Relaxed structures from a DFT study of the aqueous cleavage of the Si-Si bond of SiH(SiH3)2-SiH3 (a cluster model of silicon) by F⁻; 4 further explicit waters

They can include metastable forms and fragments. Learned potentials proposed many of the starting structures.

The reactants' complex (1 F, 18 H, 4 O and 4 Si atoms, charge -1, singlet), relaxed in B3LYP-D4 in a continuum of water:
27
pbc="F F F"
Si -2.776 -0.487 0.314
Si -0.968 -1.172 1.639
Si 0.359 -2.738 0.507
Si 0.308 0.669 2.334
F 0.075 0.07 -0.733
O 2.65 0.364 -0.898
O 2.228 3.148 -0.93
O -0.515 2.561 -1.161
O -0.374 -0.983 -3.078
H -2.783 0.984 0.113
H -2.768 -1.149 -1.016
H -4.069 -0.842 0.969
H -1.518 -1.834 2.864
H -0.169 -3.026 -0.852
H 1.766 -2.282 0.382
H 0.386 -4.034 1.245
H 1.733 0.532 1.936
H -0.217 1.943 1.779
H 0.281 0.795 3.82
H 3.027 0.064 -0.058
H 1.669 0.204 -0.805
H 1.25 3.079 -1
H 2.507 2.206 -0.899
H -1.038 2.866 -0.405
H -0.339 1.596 -0.974
H -0.487 -1.932 -2.923
H -0.218 -0.602 -2.172

The products' complex (1 F, 18 H, 4 O and 4 Si atoms, charge -1, singlet), relaxed in B3LYP-D4 in a continuum of water:
27
pbc="F F F"
Si -1.206 1.512 -2.088
Si -0.726 -0.029 -0.378
Si 1.546 -0.434 0.1
Si 1.825 3.645 -0.362
F -0.446 -1.3 -1.815
O -0.404 -3.703 -0.72
O -1.1 0.997 1.045
O -0.707 -3.339 2.011
O -0.689 -0.757 3.169
H -1.237 2.928 -1.617
H -0.219 1.452 -3.203
H -2.544 1.242 -2.695
H -1.786 -0.976 0.049
H 2.397 -0.353 -1.122
H 2.121 0.531 1.084
H 1.762 -1.795 0.67
H 0.844 3.416 0.727
H 1.482 4.896 -1.08
H 3.185 3.757 0.219
H -1.141 -4.218 -1.082
H -0.447 -2.829 -1.185
H 1.784 2.503 -1.307
H -0.555 1.791 1.146
H -1.554 -3.755 2.231
H -0.621 -3.45 1.031
H -0.857 -0.1 2.453
H -0.705 -1.632 2.723

An intermediate (1 F, 18 H, 4 O and 4 Si atoms, charge -1, singlet), relaxed in B3LYP-D4 in a continuum of water:
27
pbc="F F F"
Si -0.244 0.315 2.603
Si 1.143 -0.594 0.951
Si 0.12 -1.476 -0.961
Si 1.142 -2.795 2.039
F 1.279 1.2 0.104
O 2.361 1.623 -2.347
O -0.21 2.179 -3.456
O -3.062 0.614 -0.077
O -0.968 2.311 -0.843
H -1.42 -0.58 2.804
H 0.479 0.362 3.907
H -0.771 1.685 2.35
H 2.626 -0.492 1.048
H -1.258 -1.912 -0.587
H 0.835 -2.699 -1.429
H -0.015 -0.571 -2.135
H 1.518 -2.76 3.492
H -0.157 -3.546 2.021
H 2.128 -3.751 1.433
H 1.535 1.816 -2.84
H 2.04 1.444 -1.435
H -0.577 2.204 -2.534
H -0.542 1.349 -3.831
H -3.316 0.767 0.847
H -2.813 -0.324 -0.105
H -0.155 1.922 -0.444
H -1.696 1.709 -0.573

An intermediate (1 F, 18 H, 4 O and 4 Si atoms, charge -1, singlet), relaxed in B3LYP-D4 in a continuum of water:
27
pbc="F F F"
Si 1.025 1.427 1.526
Si 0.339 -0.768 1.064
Si -0.636 -1.892 2.881
Si -2.658 0.967 0.662
F 1.775 -1.59 0.746
O -0.182 -1.432 -3.059
O -1.02 1.164 -2.364
O 2.357 -0.938 -2.05
O 1.658 1.714 -2.199
H 0.382 2.415 0.624
H 0.668 1.766 2.929
H 2.502 1.559 1.382
H -0.378 -0.966 -0.211
H -1.924 -2.52 2.486
H 0.263 -2.968 3.387
H -0.89 -0.943 3.995
H -3.691 -0.05 1.149
H -1.488 0.312 1.46
H -2.939 2.008 1.748
H 0.733 -1.349 -2.692
H -0.611 -2.098 -2.502
H -0.845 0.219 -2.582
H -1.556 1.146 -1.529
H 2.205 0.038 -2.013
H 2.365 -1.229 -1.122
H 1.875 2.383 -1.534
H 0.67 1.627 -2.179

An intermediate (1 F, 18 H, 4 O and 4 Si atoms, charge -1, singlet), relaxed in B3LYP-D4 in a continuum of water:
27
pbc="F F F"
Si 1.443 1.834 1.566
Si -0.056 1.828 -0.245
Si -2.354 1.552 0.164
Si -0.823 -1.173 2.936
F -0.136 3.528 -0.453
O 2.447 -1.361 -0.949
O 1.307 -2.059 -3.348
O 0.039 -0.422 -0.122
O -1.174 -1.371 -2.388
H 2.294 3.059 1.512
H 0.702 1.879 2.855
H 2.348 0.656 1.593
H 0.477 1.498 -1.586
H -3.126 2.365 -0.82
H -2.679 2.09 1.514
H -2.848 0.155 0.09
H -1.703 -0.132 3.624
H -1.641 -2.4 3.339
H 0.23 -1.282 4.037
H 3.076 -0.634 -1.067
H 2.142 -1.595 -1.862
H 0.378 -1.833 -3.091
H 1.515 -1.467 -4.087
H 0.95 -0.767 -0.322
H -0.21 -0.754 0.813
H -1.751 -2.126 -2.198
H -0.846 -1.068 -1.506
